Calculated properties

| compound | case | functional | remark | result |
|---|---|---|---|---|
| amorphous InGaO_x (In/Ga = 1/2) | Ga atom (bonded to 5 O; 3.90 Å from the defect) at an O vacancy (charge 0; the missing O was bonded to 2 In and 1 Ga; nearest metals Ga at 1.6 Å, In at 1.7 Å, In at 2.7 Å, In at 2.9 Å and Ga at 3.4 Å) | LAK on r2SCAN geometries | such values missed their lab check; a learned potential made the glass | ⁷¹Ga quadrupolar coupling constant C_Q 19.3 MHz |
| rutile GeO2 | As_Ge–As_Ge, charge +1, spin 1/2, about C2v symmetry, nucleus: As with 6 O at 1.88 to 2.01 Å, part of the defect and with the most spin | PBEsol on HSE06 geometries | this charge is never the stable one; the isotropic part lacks core polarization; in a test radical the isotropic part was over 25% off the all-electron value | A_iso(⁷⁵As) 5938 MHz; ⁷⁵As anisotropic hyperfine constant b (A∥ = a + 2b) 3.30 MHz |